* ilmenite-type SnTiO3, Nb incorporated on the Ti sublattice: HSE trap level Et − Ev (0/1+) 1.18 eV, trap depth Ec − Et (0/1+) 0.71 eV, trap level Et − Ev (1-/0) 1.51 eV, trap depth Ec − Et (1-/0) 0.38 eV